First-principles data

Task: estimate the r²SCAN+rVV10//rev-vdW-DF2 result for an adlayer of atomic F on Al/Co-terminated CoAl(110) (0.91 nm² cell) (remark: not checked against measurements; the surface itself rearranges; the energy of spin polarization is rev-vdW-DF2's; the program warned about an electronic state; the slab's lower magnetic state isn't used).
Answer: mean formation energy per adsorbate (11.0 per nm², against F2(g)) -3.90 eV and mean formation energy per adsorbate (13.2 per nm², against F2(g)) -3.87 eV

Task: estimate the DFT-HSE06 result for a vacancy of O in HfSiO4 (space group I41/amd) (charge -3, spin 1/2, about Cs symmetry, nucleus: O with 1 Si at 1.77 Å and 2 Hf at 2.09 to 2.20 Å, 3.76 Å from the atom with the most spin) (remark: the state is in doubt).
Answer: principal ¹⁷O hyperfine value (smallest in size) -0.93 MHz, principal ¹⁷O hyperfine value (middle in size) 3.40 MHz, principal ¹⁷O hyperfine value (largest in size) 4.11 MHz and core-polarization part of the isotropic ¹⁷O hyperfine coupling 0.81 MHz

Task: estimate the DFT-r2SCAN result for wurtzite-type GaN with magnesium substituted on 16.7% and silicon on 16.7% of the cation sites ((0001) film, εxx = εyy = -2%, single SQS cell (Ga₃₂Mg₈Si₈N₄₈), single ferroelectric domain) (remark: not checked against measurements).
Answer: piezoelectric constant e33 0.57 C/m², piezoelectric constant e31 -0.61 C/m², piezoelectric constant e15 -0.41 C/m² and piezoelectric constant e31,f of a clamped film -0.75 C/m²

Q: What does a collision-limit estimate on ωB97M-V//PBE0-D3(BJ) give for the gas-phase reaction ZnCl(NH2) → Zn(NH2) + Cl (remark: not checked against measurements)?
A: The log10 of an upper bound on the high-pressure rate constant in s⁻¹ (200 °C) is -33.1, the log10 of an upper bound on the high-pressure rate constant in s⁻¹ (300 °C) is -24.5 and the log10 of an upper bound on the high-pressure rate constant in s⁻¹ (400 °C) is -18.4.

Q: What does DFT-PBEsol give for the B20 CoSi(001)/O/B20 CoSi(001) junction with 7.8 O atoms/nm² (stack order bottom → top, close-packed rows ∥) (remark: the same calculation in r2SCAN missed its lab check; an idealized interface; the parted faces rebuild; a lower structure may exist)?
A: The work of separation (at the weakest cut) is 2.52 J/m².

Task: estimate the HSE06-D3(BJ)//r²SCAN+rVV10 result for the etch step (*Ge)(*GeF)(*Si)SiF + HF(g) → (*Ge)(*Si)SiF2 + *GeHF (HF breaking the Si-Ge dimer bond) on Si₀.₅Ge₀.₅(100)(2×1) with one F per dimer atom (initial Si site coordination: 1 F at 1.59 Å + 1 Si at 2.36 Å + 2 Ge at 2.39/2.47 Å, A_cell = 1.22 nm²) (remark: r2SCAN+rVV10 missed its lab check on barriers; one random arrangement of the alloy).
Answer: activation barrier (from the adsorbed state) 1.36 eV, transition-state energy (relative to the separated reactants) 1.00 eV and reverse barrier 2.50 eV

Task: estimate the RPBE//rev-vdW-DF2 result for the dissociation of adsorbed NH₃ to adsorbed NH₂ and H on Ru(0001) with 1.9 preadsorbed acetylacetonate ligands per nm² (1.59 nm² cell, acac: acetylacetonate) (remark: the barrier may be too high, as the path starts above the reactants' lowest state; any barrier to entering the layer is left out).
Answer: energy of the transition state relative to the gas-phase reactant 1.06 eV

Q: What does r²SCAN+rVV10 give for the ligand transfer F* + SiHCl(CH3)2 → Cl* + SiHF(CH3)2, which hands Cl to a top Hf atom (originally bonded to 6 F) on amorphous HfF4 (1.39 nm² cell) (remark: one site of one small amorphous model)?
A: The zero-point correction to the activation barrier (from the adsorbed state) is -0.01 eV, the zero-point correction to the transition-state energy (relative to the separated reactants) is 0.03 eV, the zero-point correction to the adsorption energy before reaction is 0.04 eV and the zero-point correction to the reaction energy (from the separated reactants to the separated products) is 0.00 eV.